Calculated properties

compound	symmetry	system	theory	mean atomic volume [Å³/atom]
Hf₃GeO	Cmcm	+2.4% strain applied along the [100] axis	r²SCAN	16.1
Cu4Ag	I4/m	-	SevenNet-l3i5 (machine-learned potential)	13.1
Li₂WF₆	P-31m	33% unlike-species pairs, P-31m ordering	GGA-PBEsol	10.7
Ti₂Ag	I4/mmm	-1.5% strain applied along the [001] axis	HSE	17.1